DFT results

Calculations on tetragonal VTe4 (P4/nbm) with r2SCAN+rVV10 (remark: metallic, and in good metals electrons carry most of the heat) yield a ratio of bulk to shear moduli (K/G) of 2.38, a speed of sound (longitudinal) of 2.98 km s⁻¹, a transverse sound velocity of 1.55 km s⁻¹, an average acoustic velocity of 1.73 km s⁻¹, a T_Debye of 169 K and a minimum lattice contribution to the thermal conductivity of 0.36 W/m-K. Calculations on La2MgH8 (Immm) with DFT (r2SCAN) yield an average Bader volume of La of 19.5 Å³, an average Bader volume of Mg of 6.1 Å³ and an average Bader volume of H of 9.0 Å³. Calculations on Nb4AuC2Sb (P-6m2) with DFT (r2SCAN) yield an unscreened plasma energy of the conduction electrons of 2.93 eV, a lowest bare plasma energy over all polarisations of 2.07 eV, a lowest plasmon frequency of 18.87 eV, a −ε1/ε2 at 633 nm of 0.06, a solar energy absorption of an opaque layer of 40 % and a visible transmittance T_vis at a film thickness of 10 nm of 22 %. With DFT (r2SCAN), we obtain for Co3C (Pnma) an average Co Bader charge of 0.35 e and an average C Bader charge of -1.04 e. Calculations on orthorhombic Cs2PbTa2O7 (Imm2) with hybrid DFT (HSE06) yield a calculated smallest valence-to-conduction band separation at the same k-point of 4.77 eV, a calculated Eg (with SOC) of 4.06 eV and a calculated lowest direct bandgap including spin-orbit interaction of 4.66 eV. Calculations on Ca3Ag2F8 (P2/m) with hybrid DFT (HSE06) yield a calculated energy band gap of 4.0 eV. With DFT (r2SCAN), we obtain for monoclinic CaZn2Ge2 (C2/m) an average Ca Bader charge of 1.42 e, an average Zn Bader charge of 0.11 e and an average Ge Bader charge of -0.82 e. With DFT (r2SCAN), we obtain for Li4ZnNpO6 (C2) an E_form of -2.4 eV atom⁻¹. With hybrid DFT (HSE06), we obtain for K2WO2(P2O7) (C2/c) a calculated smallest valence-to-conduction band separation at the same k-point of 5.52 eV, a calculated Eg (with SOC) of 5.45 eV and a calculated lowest direct bandgap including spin-orbit interaction of 5.45 eV. With r2SCAN+U+rVV10 shifted to the HSE06 gap, we obtain for cubic Cs2BaMnBr6 (Fm-3m) a n(0) of 1.76, a high-frequency dielectric constant of 3.09, a refractive index at 589 nm of 1.79, an Abbe number of 32, a direct-transition absorption onset at α = 1 × 10⁴ cm⁻¹ of 5.08 eV and a calculated offset of the absorption onset above the band gap of 0.05 eV. Calculations on Zn2In3Ga4 (C2/m) with DFT (r2SCAN) yield a DOS at the Fermi level of 0.37 per eV per atom. With DFT (r2SCAN), we obtain for monoclinic LaYRu2Si4 (Pm) a DOS at the Fermi level of 0.41 per eV per atom.